According to r²SCAN, ErMnNi₄ in No. 216 has a volume-normalised absorption cross-section of a small spherical particle in water over 400–700 nm of 18 μm²/μm³ and a volume-normalised absorption cross-section of a small spherical particle in water over 700–1350 nm of 3.5 μm²/μm³.
At the r²SCAN level, Ru₄RhPt₄ in No. 139 shows a volume-normalised absorption cross-section of a small spherical particle in water over 400–700 nm of 6.6 μm²/μm³ and a volume-normalised absorption cross-section of a small spherical particle in water over 700–1350 nm of 1.5 μm²/μm³.
At the r²SCAN level, TaGa₂ in No. 141 shows a volume-normalised absorption cross-section of a small spherical particle in water over 400–700 nm of 12 μm²/μm³ and a volume-normalised absorption cross-section of a small spherical particle in water over 700–1350 nm of 3.1 μm²/μm³.
According to r²SCAN, Y₃Ir₈In in No. 160 has a volume-normalised absorption cross-section of a small spherical particle in water over 400–700 nm of 13 μm²/μm³ and a volume-normalised absorption cross-section of a small spherical particle in water over 700–1350 nm of 3.1 μm²/μm³.
At the r²SCAN level, CaY₃Cu₄ in No. 166 shows a volume-normalised absorption cross-section of a small spherical particle in water over 400–700 nm of 32 μm²/μm³ and a volume-normalised absorption cross-section of a small spherical particle in water over 700–1350 nm of 5.9 μm²/μm³.
At the r²SCAN level, La₂Mg₄RhPd in No. 38 shows a volume-normalised absorption cross-section of a small spherical particle in water over 400–700 nm of 20 μm²/μm³ and a volume-normalised absorption cross-section of a small spherical particle in water over 700–1350 nm of 5.8 μm²/μm³.
According to r²SCAN, TaPd₃Au₄ in No. 12 has a volume-normalised absorption cross-section of a small spherical particle in water over 400–700 nm of 11 μm²/μm³ and a volume-normalised absorption cross-section of a small spherical particle in water over 700–1350 nm of 4.0 μm²/μm³.
According to r²SCAN, Mg₂Ni₆BC in No. 225 has a volume-normalised absorption cross-section of a small spherical particle in water over 400–700 nm of 22 μm²/μm³ and a volume-normalised absorption cross-section of a small spherical particle in water over 700–1350 nm of 6.4 μm²/μm³.
According to r²SCAN, Y₂RhSi₂ in No. 127 has a volume-normalised absorption cross-section of a small spherical particle in water over 400–700 nm of 13 μm²/μm³ and a volume-normalised absorption cross-section of a small spherical particle in water over 700–1350 nm of 5.7 μm²/μm³.
At the r²SCAN level, Sc₃NbCo₄ in No. 139 shows a volume-normalised absorption cross-section of a small spherical particle in water over 400–700 nm of 10 μm²/μm³ and a volume-normalised absorption cross-section of a small spherical particle in water over 700–1350 nm of 5.8 μm²/μm³.
At the r2SCAN+rVV10 level, Rb₃Ag₂HgCl₉ in No. 164 shows a volume-normalised absorption cross-section of a small spherical particle in water over 400–700 nm of 5.6 μm²/μm³ and a volume-normalised absorption cross-section of a small spherical particle in water over 700–1350 nm of 36 μm²/μm³.
At the r²SCAN level, Ti3Ta3Ge4 in Amm2 shows a volume-normalised absorption cross-section of a small spherical particle in water over 400–700 nm of 14 μm²/μm³ and a volume-normalised absorption cross-section of a small spherical particle in water over 700–1350 nm of 4.9 μm²/μm³.
At the r²SCAN level, Ca3Pd4Si2 in C2/m shows a volume-normalised absorption cross-section of a small spherical particle in water over 400–700 nm of 27 μm²/μm³ and a volume-normalised absorption cross-section of a small spherical particle in water over 700–1350 nm of 5.7 μm²/μm³.
According to r²SCAN, La4Mg3In in R-3m has a volume-normalised absorption cross-section of a small spherical particle in water over 400–700 nm of 18 μm²/μm³ and a volume-normalised absorption cross-section of a small spherical particle in water over 700–1350 nm of 4.6 μm²/μm³.
According to r²SCAN, Ce₂YNi₂Si₂ in No. 166 has a volume-normalised absorption cross-section of a small spherical particle in water over 400–700 nm of 16 μm²/μm³ and a volume-normalised absorption cross-section of a small spherical particle in water over 700–1350 nm of 4.1 μm²/μm³.
According to r²SCAN, MgPd₂PtB in No. 123 has a volume-normalised absorption cross-section of a small spherical particle in water over 400–700 nm of 19 μm²/μm³ and a volume-normalised absorption cross-section of a small spherical particle in water over 700–1350 nm of 5.7 μm²/μm³.
At the r²SCAN level, ErPtGa in Pnma shows a volume-normalised absorption cross-section of a small spherical particle in water over 400–700 nm of 21 μm²/μm³ and a volume-normalised absorption cross-section of a small spherical particle in water over 700–1350 nm of 6.2 μm²/μm³.
According to r²SCAN, Sc2Pt4GeSi in Amm2 has a volume-normalised absorption cross-section of a small spherical particle in water over 400–700 nm of 10 μm²/μm³ and a volume-normalised absorption cross-section of a small spherical particle in water over 700–1350 nm of 4.8 μm²/μm³.
At the r²SCAN level, CaPd₂P₂ in No. 123 shows a volume-normalised absorption cross-section of a small spherical particle in water over 400–700 nm of 23 μm²/μm³ and a volume-normalised absorption cross-section of a small spherical particle in water over 700–1350 nm of 9.8 μm²/μm³.
According to r²SCAN, Ba₄Cu₃Au in No. 25 has a volume-normalised absorption cross-section of a small spherical particle in water over 400–700 nm of 32 μm²/μm³ and a volume-normalised absorption cross-section of a small spherical particle in water over 700–1350 nm of 7.6 μm²/μm³.
At the r²SCAN level, AgZnSn in No. 12 shows a volume-normalised absorption cross-section of a small spherical particle in water over 400–700 nm of 10 μm²/μm³ and a volume-normalised absorption cross-section of a small spherical particle in water over 700–1350 nm of 2.7 μm²/μm³.
According to r²SCAN, Pd₈CuTe₂ in No. 71 has a volume-normalised absorption cross-section of a small spherical particle in water over 400–700 nm of 20 μm²/μm³ and a volume-normalised absorption cross-section of a small spherical particle in water over 700–1350 nm of 4.2 μm²/μm³.
At the r²SCAN level, BaMg₆Al₂ in No. 123 shows a volume-normalised absorption cross-section of a small spherical particle in water over 400–700 nm of 12 μm²/μm³ and a volume-normalised absorption cross-section of a small spherical particle in water over 700–1350 nm of 3.4 μm²/μm³.
According to r²SCAN, Ga₂Al in No. 65 has a volume-normalised absorption cross-section of a small spherical particle in water over 400–700 nm of 1.5 μm²/μm³ and a volume-normalised absorption cross-section of a small spherical particle in water over 700–1350 nm of 0.49 μm²/μm³.